Q: What does r2SCAN meta-GGA give for FeNi₁₂In₃ (space group P4/mmm, no. 123)?
A: The plasma frequency is 3.96 eV, the rms Fermi velocity is 3.60 ×10⁵ m/s, the resistivity times mean free path is 14.2 ×10⁻¹⁶ Ω m², the lowest plasma frequency is 3.34 eV, the highest plasma frequency is 4.24 eV and the resistivity times mean free path along best axis is 12.2 ×10⁻¹⁶ Ω m².